First-principles data

β-GaS (P63/mmc), -0.75% uniaxial strain along [11-20] / MS1 / hole mass (harmonic mean over directions) 0.570 m_e
TaW5Ti (Fmm2) / MACE-MPA-0 (machine-learned potential) / energy of formation -0.04 eV/atom
Rb$_{2}$MoF$_{6}$ (P$\bar{3}$m1) / HSE12s (remark: doubtful: the cells may be in different spin or electronic states, so their differences needn't come from the stated change) / largest spin moment on one atom 1.757 μB
Co$_{2}$B$_{3}$ (P6$_{3}$/mmc) / HISS (remark: without LO-TO splitting) / top optical phonon 760 cm-1
Ge$_{2}$Te$_{5}$ (C2/m), +3.6% shear deformation between [100] and [010] / HSE06 / theoretical band gap 0.75 eV
Zn2Al2Te5 (P-3m1) / rev-vdW-DF2 / energy of formation -0.31 eV/atom
Mn2IrCo2PdGa2 (P-4m2), at 8 GPa / LDA / density of states within about 0.2 eV of the Fermi level 0.482 states/eV per atom / spin polarisation near the Fermi level 34.03 % / largest spin moment on one atom 3.073 μB
Pd$_{6}$Se (R$\bar{3}$m) / r2SCAN / reflectance at 589 nm 64.75 % / refractive index at 589 nm 2.337 / extinction coefficient at 589 nm 3.922 / refractive index at 193 nm 1.414 / extinction coefficient at 193 nm 1.746